First-principles data

Task: estimate the PBEsol+DMFT result for TiPt$_5$Ge$_3$ in Amm2.
Answer: largest lasting moment of a d shell in the paramagnet 0.095 μB, largest instantaneous moment of a d shell 1.565 μB and mass enhancement of the quasiparticles 1.039

Q: What does EAM (force field) give for Ni$_3$PtPd$_2$ in R$\bar{3}$m?
A: The bulk modulus is 187 GPa.

Task: estimate the r2SCAN+rVV10 result for Bi$_3$AsS$_3$Te$_3$ in Pm.
Answer: hole mass (harmonic mean over directions) 0.237 m_e

Q: What does hybrid DFT (HSE06) give for YbKBr$_3$ in Pm$\bar{3}$m ((111) in-plane biaxial strain of -0.75%) (remark: 4f levels left out)?
A: The calculated smallest direct gap is 5.351 eV, the hole mass (harmonic mean over directions) is 1.321 m_e, the energy relative to the unstrained cell is 0.394 meV/atom and the mean in-plane stress, positive in tension is -0.229 GPa.

Q: What does DFT (PBEsol) give for WMn2B4 in Immm?
A: The lattice constant a is 2.999 Å, the lattice constant b is 3.064 Å, the lattice constant c is 12.76 Å, the density is 9.547 g/cm³, the mean distance to the nearest neighbour is 1.958 Å and the shortest distance from W to its first shell of neighbours is 2.333 Å.

Q: What does PET-OMat-S (machine-learned potential) give for Zn$_4$NbSc in F$\bar{4}$3m?
A: The formation energy is -0.19 eV per atom.

Task: estimate the DFT (r2SCAN) result for Bi$_3$In$_5$S$_3$ in Pmm2.
Answer: volume 35.4 Å³ per atom

Task: estimate the DFT (PBEsol) result for Zn$_4$Cd$_2$S$_2$TeSe$_3$ in Cm (+1% uniaxial strain parallel to [001]).
Answer: mean electron effective mass 0.09 electron masses